Computed values

| Crystal | Space group | Case | experiment | Functional | Result |
|---|---|---|---|---|---|
| Ir2 Ni1 Si6 | Immm, No. 71 | - | - | DFT (LDA) | mass density 7.865 g/cm^3; average nearest-neighbor distance 2.361 Å; a 3.915 Å; unit cell dimension b 5.587 Å; c 11.81 Å; mean distance between the iridium site and the 8 closest atoms 2.444 Å |
| Ge1 Hf1 S8 Zr2 | C222, No. 21 | - | - | DFT-PBE | volume per atom 24.5 Å³/atom |
| Al2 Ti1 V1 | P4/mmm, No. 123 | - | - | DFT-PBE | formation enthalpy -0.31 eV atom⁻¹ |
| Co1 Mo1 | P-6m2, No. 187 | - | - | DFT-PBE | volume per atom 13.4 Å³/atom |
| O3 Y2 | P-42<sub>1</sub>c, No. 114 | - | O3 Y2 (C-type, Ia-3): formation enthalpy -1905 kJ/mol | DFT-PBEsol | formation enthalpy -3.45 eV atom⁻¹ |
| Ga13 Nb5 | Cmmm, No. 65 | uniaxially strained by -3% along [001] | - | DFT-PBE | DOS within ~0.4 eV of E<sub>F</sub> 0.269 states/eV per atom; elastic strain energy 7.050 meV per atom; uniaxial tensile stress (negative in compression) -4.712 GPa |
| Al1 Ba1 Sn1 | P-6m2, No. 187 | - | - | DFT-r2SCAN | DOS within ~0.2 eV of E<sub>F</sub> 0.455 states/eV per atom; ⟨v<sub>F</sub>⟩ 5.320 10⁵ m/s; G<sub>H</sub> 30.81 GPa; Young's modulus E in the Hill approximation 73.93 GPa; stiffness matrix element C11 96.53 GPa; stiffness matrix element C12 28.83 GPa |
| CoPtSi2 | Pm | - | - | PET-OMat-S (machine-learned potential) | formation enthalpy -0.61 eV atom⁻¹ |